{"compound": "a Ga dangling bond (backed by three N) near the interface of SiO2 on the polar faces of Al0.25Ga0.75N", "system": "0.6 Å into the Al0.25Ga0.75N from interface 1, the metal face, (0001), of Al0.25Ga0.75N against SiO2, total charge 0, reaction: Ga• + H2O → Ga-OH + H", "method": "r2SCAN+rVV10", "remark": "one path at one site in one model; the released atom ends up bonded, not free; more than one step, with one saddle converged; not checked against measurements", "relative energy of the transition state (zero: separated neutral dangling bond and H2O gas molecule) [eV]": -0.85}